Computed values

compound, case, theory, remark, result
Co(iPr-amd)2 adsorbed on Si-terminated CoSi2(111) precovered with 16.1 Si per nm², "1.49 nm² cell, iPr-amd: N,N'-diisopropylacetamidinate", rev-vdW-DF2, this method missed its lab check on clean surfaces; it binds differently on the clean surface, adsorption energy difference from the bare surface (positive if weaker) 1.04 eV
a-In-Zn-O (cation ratio In:Zn = 1:2), "O atom (bonded to 2 In and 2 Zn; 2.92 Å from the defect) at an O vacancy holding two H (charge +2; as one H on metal and a hydroxyl; the missing O was bonded to 2 In and 2 Zn; nearest metals Zn at 2.0 Å, In at 2.1 Å, In at 2.6 Å, Zn at 3.0 Å and Zn at 3.0 Å)", DFT (r2SCAN), "not checked against measurements; a learned potential made the glass; without the cell's charged background, about 0.2 eV higher per unit of positive charge; with the core hole its sign may differ", initial-state chemical shift of the O 1s binding energy from its mean in the defect-free film 0.14 eV; initial-state O 1s core-level shift (CLS) from the same atom's binding energy in the pristine structure 0.04 eV